Simulation summary

Within RPBE//r²SCAN+rVV10, the reaction Zn(PMe3)2* + 2 Cl* → Zn vacancy + ZnCl2(PMe3)2(g) at a top Zn atom (originally bonded to 4 Cl) on (100) crystal face of the δ form of ZnCl₂ (in-plane supercell area: 1.82 nm2) (remark: not checked against measurements; a state may be metastable) is found to have an energy required for desorption of the etch product of -0.19 eV.